Calculated properties

Task: estimate the AMSET, without screening, in r2SCAN with spin-orbit coupling result for sulvanite-type Cu3Te4V (space group P-43m) (temperature: 300, carriers: electrons, doping: 19).
Answer: mobility of electrons at 300 K by AMSET 20 cm²/(V s), Seebeck coefficient with 10¹⁹ electrons per cm³ at 300 K by AMSET -546 μV/K and peak power factor with electrons at 300 K by AMSET 37.5 μW/(cm K²)

Q: What does AMSET in r2SCAN with spin-orbit coupling give for BaO6PbSn2 (space group Imm2) (temperature: 300, carriers: electrons, doping: 19)?
A: The mobility of electrons at 300 K by AMSET is 61 cm²/(V s) and the Seebeck coefficient with 10¹⁹ electrons per cm³ at 300 K by AMSET is -117 μV/K.

Task: estimate the AMSET in r2SCAN with spin-orbit coupling result for AlAuTe2 (space group Ibam) (temperature: 300, carriers: electrons, doping: 19).
Answer: mobility of electrons at 300 K by AMSET 696 cm²/(V s), Seebeck coefficient with 10¹⁹ electrons per cm³ at 300 K by AMSET -166 μV/K and peak power factor with electrons at 300 K by AMSET 11.9 μW/(cm K²)

Q: What does AMSET in r2SCAN with spin-orbit coupling give for Cu3KNa2P2 (space group R-3m) (temperature: 300, carriers: electrons, doping: 19)?
A: The mobility of electrons at 300 K by AMSET is 146 cm²/(V s), the Seebeck coefficient with 10¹⁹ electrons per cm³ at 300 K by AMSET is -298 μV/K and the peak power factor with electrons at 300 K by AMSET is 52.2 μW/(cm K²).